Calculated properties

| compound | space group | case | theory | remark | E_f [eV per atom] | lab value |
|---|---|---|---|---|---|---|
| Ag1 C1 N1 O1 | Cmcm | - | TPSS | doubtful: it includes the strain energy of another functional's geometry | 0.43 | - |
| Al1 Mg6 Zn1 | Cmmm | atomic ordering with Cmmm symmetry | vdW-DF2 | doubtful: it includes the strain energy of another functional's geometry | -0.03 | - |
| Cl6 K1 Tc1 | R-3m | - | GAM | doubtful: it includes the strain energy of another functional's geometry | -0.82 | - |
| B2 Ba1 Be2 F2 Mg1 O6 | P-3 | - | DFT (r2SCAN) | - | -3.20 | - |
| MnCo4Al2Ga | Pmmm | - | DFT (r2SCAN) | doubtful | -0.38 | - |
| ScAu4Sn | F-43m | - | DFT (r2SCAN) | - | -0.25 | - |
| indium(III) arsenide | Cmcm | - | WC | doubtful: it includes the strain energy of another functional's geometry | -0.06 | InAs (F-43m): formation enthalpy = -58.6 kJ/mol (298 K) |
| Ca2 Cr1 O6 Sb1 | C2/m | - | DFT-PBEsol | - | -2.33 | - |
| S6 Sn2 Zr1 | - | isolated sheet | MS0 | - | -0.80 | - |
| C6H8P2O4 | P21/c | - | r²SCAN+D4 | - | -0.38 | - |
| Co1 N2 O8 Sr2 | C2/m | - | DFT (r2SCAN) | - | -1.30 | - |
| Bi1 Cd1 In3 | P21/m | - | MACE-MPA-0 (machine-learned potential) | doubtful | 0.02 | - |